First-principles data

Task: estimate the ωB97M-V//r²SCAN+rVV10 result for the reaction Hf(NMe2)4 → HfC8H24N4(H)* (in which the surface's O-H bond parts, with what it took from the surface in brackets; Hf(NMe2)4 = tetrakis(dimethylamido)hafnium) at a full inhibitor layer of pyrrole (bound by pyrrole + OH* → C4H4N* + H2O; 3.3 per nm²), less one molecule per cell, on amorphous HfO2 with 6.7 OH/nm² (1.19 nm² cell) (remark: not checked against measurements; from a constrained structure, not a true saddle; one patch of a glass that a learned potential made).
Answer: ΔE‡ relative to the separated reactants -1.49 eV and shift of the transition-state energy by the inhibitor, inhibited less uninhibited surface, each at its best site 1.15 eV

Task: estimate the rev-vdW-DF2 result for the decomposition of surface-bound SiH2F to surface-bound SiH2 and fluorine adatom on Mo(321).
Answer: breaking F-Si bond distance at the TS 2.25 Å, imaginary frequency of the transition state (magnitude, rigid slab) 184 cm⁻¹, total net Bader charge of the adsorbed species in the TS geometry -0.89 e and ZPE correction to the forward barrier -0.02 eV

Task: estimate the PBEsol + Boltzmann transport result for Cu-terminated θ-CuAl2(100) with a flat, clean surface (primitive surface cell) (remark: the same calculation in r2SCAN missed its lab check on pure metals).
Answer: diffusivity of surface scattering, 1 - p (0 if perfectly specular) 0.422, thickness-normalized surface resistivity contribution, Δρ·t per surface, thick film, current-direction average 5.96 μΩ cm nm, resistivity increase due to surface scattering times film thickness, per surface, for thick films carrying current along [001] 5.30 μΩ cm nm, resistivity increase due to surface scattering times film thickness, per surface, for thick films carrying current along [010] 6.63 μΩ cm nm, diffuse scattering fraction 1 - p before relaxation (0 for specular scattering) 0.368 and (ρ_film − ρ0)·t/2 for a thick film with two identical, totally diffuse surfaces 14.14 μΩ cm nm

Task: estimate the rev-vdW-DF2//r²SCAN+rVV10 result for the reaction AlCl3(g) + NH2* → NH(AlCl2)* + HCl(g) (exchange with a surface group; the two bonds swap partners) at a surface Ga atom on otherwise unpassivated GaN(10-10) surface (a neighbouring N bears H, 1.32 nm² cell) (remark: not checked against measurements).
Answer: pre-reaction adsorption energy, negative when bound -2.82 eV and ΔE_rxn from the separated reactants to the separated products -1.23 eV

Q: What does r²SCAN+rVV10 on rescaled rev-vdW-DF2 geometries give for germanium replacing one silicon atom in the topmost atomic plane of the cobalt/silicon-terminated (100) surface of CoSi (remark: the same calculation in rev-vdW-DF2 missed its lab check on pure metals; the slab may have a lower magnetic state)?
A: The segregation energy E_seg with respect to the same type of site at a depth of 4.4 Å (negative if this site is favoured) is -0.76 eV.

Task: estimate the PBEsol on HSE06 geometries result for Sn on Si's site next to a vacancy of Si in diamond cubic Si (Fd-3m) (charge +1, spin 1/2, about C2h symmetry, nucleus: Sn with 6 Si at 2.87 to 2.89 Å, part of the defect, 2.87 Å from the atom with the most spin) (remark: sensitive to the k-mesh; the isotropic part lacks core polarization).
Answer: a_iso(¹¹⁹Sn) 168 MHz and axial component b of the tin-119 hyperfine tensor (A∥ = A_iso + 2b) 3.32 MHz

Q: What does CCSD(T)//ωB97X-D3(BJ) give for the gas-phase dissociation SbH2(NEtMe) → SbH2 + NEtMe (remark: not checked against measurements)?
A: The BDE at 0 K is 2.05 eV.

Q: What does r²SCAN on HSE06 geometries give for a native oxygen interstitial (O_i) in ordered Hf0.5Zr0.5O2 (Pc) (polar orthorhombic phase, Hf and Zr in alternate (001) planes, charge +1, spin 1/2, about C1 symmetry, nucleus: O with 2 Zr at 2.04 to 2.21 Å and 1 Hf at 2.14 Å, 2.45 Å from the atom with the most spin) (remark: this charge is never the stable one)?
A: The e²qQ/h for ¹⁷O is 1.13 MHz and the Voronoi spin population of the atom is 0.055 electrons.

Q: What does DLPNO-CCSD(T)/CBS//B3LYP-D4 plus ωB97M-V/SMD solvation give for the aqueous cleavage of the Si-Br bond of SiH2(SiH3)-Br (a cluster model of silicon after a halogen's etch) by HF2⁻ (3 further explicit waters, etchant at 1 mol/L, associative path) (remark: this method missed its lab check; rough, as its top isn't a saddle)?
A: The Gibbs energy of activation at 25 °C taken as the largest increase from the reactants or any preceding minimum is 35.0 kJ mol⁻¹ and the log10 of the pseudo-first-order Eyring rate constant per bond in s⁻¹ at 25 °C and 1 mol/L etchant is 6.7.

Q: What does ωB97M-V//ωB97X-D3(BJ) give for the gas-phase dissociative electron attachment e⁻ + TaMeCl → TaMe⁻ + Cl (remark: not checked against measurements; a ground state's spin is unsure)?
A: The thermochemical threshold Eth(0 K) is 4.20 eV.

Q: What does DLPNO-CCSD(T)/CBS//B3LYP-D4 plus ωB97M-V/SMD solvation give for the aqueous cleavage of the Si-Si bond of Si(OH)3-SiH3 (a cluster model of silicon) by HF2⁻ (no further explicit waters, etchant at 1 mol/L, associative path) (remark: this method missed its lab check; B3LYP-D4 and ωB97M-V disagree, so the saddle may be misplaced; with so few waters the separated reactants lie too high, so the etchant seems too reactive)?
A: The Gibbs energy of activation at 25 °C taken as the largest increase from the reactants or any preceding minimum is 40.8 kJ mol⁻¹ and the log10 of the pseudo-first-order Eyring rate constant per bond in s⁻¹ at 25 °C and 1 mol/L etchant is 5.6.

Task: estimate the LAK with a full core hole on r²SCAN geometries result for an O atom (neighbours Zn at 1.93 Å (which has 4 O), In at 2.05 Å (5 O), In at 2.17 Å (5 O)) in a-In–Ga–Zn–O with cation ratio In:Ga:Zn = 1:1:2 (defect-free, quenched sample 2, 1 eV broadening, energy scale calibrated to ZnO's measured peak) (remark: such values missed their lab check; a learned potential made the glass).
Answer: oxygen K-edge XAS onset (0.25 Mb cross-section threshold) 531.21 eV, E_centroid (O K-edge XAS, 528–548 eV) 538.26 eV, position of the 1st of 3 absorption peaks at the O K edge 532.8 eV, O K-edge absorption peak energy (2nd of 3 peaks) 536.9 eV and E_peak (O K-edge absorption, peak 3 of 3) 546.6 eV

Task: estimate the r²SCAN + transition-state theory with r²SCAN vibrations result for W5Si3 (I4/mcm) (0.2 at.% excess W) (remark: this method missed its lab check on diffusion in compounds; leaves out a mechanism that could be faster; a lower path may exist).
Answer: Ea(Df.u., ⊥ c, 300 °C) for net transport of whole formula units, non-tracer 5.78 eV, base-10 logarithm of the in-plane (basal) formula-unit diffusion coefficient for net, non-tracer transport, in cm²/s, at 100 °C -80.4, base-10 logarithm of the in-plane (basal) formula-unit diffusion coefficient for net, non-tracer transport, in cm²/s, at 300 °C -53.1, base-10 logarithm of the in-plane (basal) formula-unit diffusion coefficient for net, non-tracer transport, in cm²/s, at 400 °C -45.5, basal-plane Arrhenius prefactor of the formula-unit diffusivity for net mass transport, non-tracer 0.006 cm²/s and activation volume of the effective mass-transport diffusion coefficient of complete formula units, non-tracer, ⊥ c 1.23 atomic volumes

Q: What does DFT-r2SCAN give for an O atom (bonded to 1 Ga and 2 Zn at 1.77 to 1.95 Å) in InGaZnO4 (amorphous, low density, 5.24 g/cm³) (defect-free, quenched sample 7) (remark: such values missed their lab check; a learned potential made the glass)?
A: The NQCC C_Q for ¹⁷O is 4.67 MHz and the EFG asymmetry parameter η is 0.38.

Task: estimate the r²SCAN+rVV10 result for Hf(MeCp)2Me(OMe) adsorbed on amorphous SiO2 with 4.1 Si-CH3 per nm² (coverage 0.69 per nm², intact) (remark: one small patch, and a learned potential made the glass).
Answer: substrate deformation energy E_def,sub 0.05 eV, deformation energy of the adsorbate 0.04 eV, interaction energy of the strained adsorbate and surface in the distortion/interaction analysis -0.81 eV and nonlocal correlation contribution to the adsorption energy (dispersion) -0.53 eV

Q: What does PBEsol (partly with r²SCAN force constants) + T-matrix and Boltzmann transport give for a silicon-for-boron substitution (Si_B) in cubic BAs (F-43m) (charge +1, no free-carrier scattering, 1e20 defects/cm³) (remark: the same calculation in r2SCAN missed its lab check on dopants that give free carriers)?
A: The lattice thermal conductivity κL at 200 K is 379 W m-1 K-1, the lattice thermal conductivity κL at 400 K is 229 W m-1 K-1 and the lattice thermal conductivity κL at 600 K is 166 W m-1 K-1.

Q: What does ωB97X-D3(BJ) give for gaseous MoCp2(OH)2⁺ (doublet, cation of: bis(cyclopentadienyl)dihydroxomolybdenum)?
A: The zero point energy (ZPE) is 5.460 eV.

Task: estimate the DFT-PBEsol result for Cu divacancy in Cu (Fm-3m) (remark: the same calculation in r2SCAN missed its lab check on diffusion in compounds, but not in pure metals).
Answer: migration barrier Em 0.50 eV and E_f + Em 2.96 eV

Task: estimate the ωB97X-D3(BJ) result for gaseous Ir(NH3)⁺ (triplet, cation of: ammineiridium).
Answer: zero point energy (ZPE) 1.077 eV, lowest vibrational frequency in the harmonic approximation 500 cm⁻¹ and highest harmonic frequency 3540 cm⁻¹

Task: estimate the PBEsol ΔSCF on HSE06 geometries result for a C atom (bonded to 3 Si at 1.78 to 1.81 Å; 1.9 Å from the defect's centre; 1.2 Å into the 4H-SiC from the interface) at interstitial H (charge -1; 0.6 Å into the amorphous SiO2 from the interface) in a stack of SiO2 on (1-100) 4H-SiC (remark: atoms' shifts narrowly missed their lab check; one small model of the interface; the H stays a proton, with its electrons on the stack's own atoms).
Answer: EB(C 1s, with defect) − EB(C 1s, same atom without defect) -3.32 eV, initial-state term of ΔEB(C 1s) relative to the same atom in the defect-free model -3.03 eV and final-state term of ΔEB(C 1s) relative to the same atom in the defect-free model -0.29 eV

Task: estimate the transition-state theory on PBE0-D3(BJ) result for the gas-phase reaction MoF4 + NH3 → MoF3(NH2) + HF (remark: not checked against measurements; the saddle lies below the separated products; the barrier from the reactants' complex may be much higher).
Answer: log10(k_obs/s⁻¹) under pseudo-first-order conditions, 100 Pa co-reactant, 200 °C 1.5, log10(k_obs/s⁻¹) under pseudo-first-order conditions, 100 Pa co-reactant, 300 °C 1.8 and log10(k_obs/s⁻¹) under pseudo-first-order conditions, 100 Pa co-reactant, 400 °C 2.1

Task: estimate the rev-vdW-DF2 result for the reaction EtCpH* → (EtCp)* + H* on Ru(10-11) (EtCpH: 1-ethylcyclopentadiene).
Answer: breaking C-H bond distance at the TS 1.33 Å, imaginary frequency of the transition state (magnitude, rigid slab) 277 cm⁻¹, total net Bader charge of the adsorbed species in the TS geometry -0.39 e and ZPE correction to the forward barrier -0.05 eV

Task: estimate the PBE0-D3(BJ)/SMD//B3LYP-D4 with 12 explicit outer waters result for the anation of [VF2(H2O)4]⁺ by F⁻ to yield [VF3(H2O)3] and H2O in aqueous medium (remark: the same calculation in ωB97M-V/SMD missed its lab check; the method's mean absolute error on like measurements is 2.2 log units).
Answer: log K for binding at 25 °C 0.1

Q: What does r²SCAN+rVV10 give for the reaction Ti-O + H2 → Ti-H + H-O of one molecule with one Ti-O bond in non-crystalline TiO2 (at one 2.22 Å bond picked as typical, with the attacked Ti bonded to 6 O, and the leaving O to 4 Ti at angles of 101°, 109° and 141° to the bond) (remark: this method missed its lab check on reaction energies; a learned potential made the glass; other bonds change too; the search is unsure in glasses with a metal; reducing the cations instead may be far more favourable; includes a lasting rearrangement of the glass)?
A: The ΔG of reaction at 25 °C, 1 bar per gas is 2.31 eV, the ΔG of reaction at 400 °C, 1 bar per gas is 2.83 eV and the ΔG of reaction at 900 °C, 1 bar per gas is 3.52 eV.